Calculated properties

Calculations on a Mo₂C/AlAs(001) stack with r2SCAN with HSE06 band edges (remark: this method failed a lab check: a barrier's change between two contacts on one III–V crystal; this method failed a lab check: a barrier's change between two nitrides or other such compounds on Si or Ge) yield an n-type barrier height of 0.761 eV and a p-type barrier height of 1.23 eV.

Calculations on a C(0001) [P6₃/mmc]/Ga₂O₃(100) [C2/m] Schottky contact with r2SCAN+rVV10 with HSE06 band edges (remark: this method failed a lab check: a barrier's change between two metals on one substrate) yield an n-type barrier height of 0.636 eV and a p-type barrier height of 3.53 eV. Experimentally, C on Ga2O3 (β) has a Schottky barrier for electrons of 1.5 eV (single crystal, (-201) face, graphitic carbon contact, after annealing at 595 K in N2, I-V).